Computed values

| crystal | space group | system | theory | remark | highest phonon wavenumber at q = 0 (without LO–TO splitting) [cm-1] |
|---|---|---|---|---|---|
| tetragonal ordered Hf₀.₅Ti₀.₅O₂ | I-4m2, tetragonal | at 20 GPa | PBE+U | without LO-TO splitting | 750 |